crystal; space group; theory; remark; result
LiPb2OsO6; I4/m; hybrid DFT (HSE06); -; calculated VBM–CBM gap 0.0 eV
tetragonal Cr5SiB2; I4/mcm, no. 140; DFT (r2SCAN); metallic, and in good metals electrons carry most of the heat; "ratio of bulk to shear moduli (K/G) 1.03; P-wave velocity V_P 7.84 km/s; transverse speed of sound 5.10 km/s; Debye velocity 5.60 km/s; Debye characteristic temperature 762 K; minimum lattice thermal conductivity κ_min 2.1 W/m·K"
monoclinic TaPd2Au2; C2/m, no. 12; DFT (r2SCAN); -; ΔH_f -0.3 eV/atom
Ca2IrPt3Si4; P-4m2; DFT (r2SCAN); -; "energy width ΔE of the hyperbolic window 0.23 eV; mean imaginary part of the interband dielectric function from 800 to 2500 nm 40"
orthorhombic K2MnSe2; Ibam, no. 72; r2SCAN+rVV10 shifted to the HSE06 gap; -; "refractive index along the a axis at 589 nm 2.10; n (E ∥ b, λ = 589 nm) 2.09; refractive index n_c at 589 nm 2.22"
orthorhombic MnVSbO6; Pbcn, no. 60; r2SCAN+U; -; "effective density of states in the valence band at 300 K 2.1e+20 per cm³; splitting between the top valence band and the next same-spin band 0.00 eV; depth of the opposite-spin valence-band top below the VBM 1.69 eV"
C6H8N2O2S; P-1; r2SCAN+rVV10; -; "2p orbital population per N atom (occupied states) 3.3; DOS-weighted average of E − E_VBM over occupied N 2p states -6.02 eV; 3p orbital population per S atom (occupied states) 4.0; DOS-weighted average of E − E_VBM over occupied S 3p states -3.17 eV"
hexagonal AcSeF; P6_3/mmc, no. 194; r2SCAN shifted to the HSE06 gap; -; "photon energy at which the direct absorption coefficient reaches 1 μm⁻¹ 3.09 eV; calculated absorption edge offset above E_g 0.09 eV; photon energy at which the direct absorption coefficient reaches 10 μm⁻¹ 4.26 eV; 589 nm absorption coefficient due to k-conserving transitions 0.00 per μm; photovoltaic efficiency limit of a 0.5 μm film from direct optical transitions 3.5 %"
tetragonal Sr2PdPt4Ge3; P-4m2, no. 115; DFT (r2SCAN); -; "average Bader charge of Sr 1.44 e; average Bader charge of Pd -0.24 e; average Bader charge of Pt -0.92 e; average Bader charge of Ge 0.35 e"
InGa12Al6; R-3m; DFT (r2SCAN); -; V/N 19 Å3/atom
orthorhombic ordered NiTe0.5Se0.5; Amm2, no. 38; DFT (r2SCAN); -; "4p orbital population per Se atom (occupied states) 4.5; Se 4p-band center vs. E_F (occupied states) -4.25 eV"
monoclinic Rb3LaBr6; P2_1/c, no. 14; r2SCAN+rVV10; -; energy offset between the first and second valence bands 0.00 eV
monoclinic La4GeSbTe2; P2/m, no. 10; r2SCAN+rVV10; -; bulk elastic modulus 59 GPa
monoclinic MgHfAu4; C2/m, no. 12; DFT (r2SCAN); -; "free-carrier plasma energy without interband screening 4.61 eV; minimum Drude plasma frequency over polarization directions 3.60 eV; first (lowest) plasmon energy 10.75 eV; α_s (opaque sample) 47 %; VLT (10 nm film) 26 %; energy width ΔE of the hyperbolic window 0.00 eV"
trigonal FeNiGa; P3m1, no. 156; DFT (r2SCAN); -; "CIELAB lightness L* 76; CIE a* 1; b* (CIELAB color) 6; C* (CIELAB color) 6"
trigonal AlSb2O6; P321, no. 150; DFT (r2SCAN); -; "energy width ΔE of the hyperbolic window 0.22 eV; mean imaginary part of the interband dielectric function from 800 to 2500 nm 1.6"